Task: estimate the rigid-ion Morse (force field) result for a (010)-oriented surface of MgO2Zn (Cmmm) (3.9 Å thick film).
Answer: surface formation energy 3.03 J/m2

Q: What does GGA-PBE give for a (001)-oriented surface of Ag2PdSn (Pmmn) (10.3 Å thick film)?
A: The density of states N(E) averaged over approximately EF ± 0.2 eV is 0.334 states/eV per atom.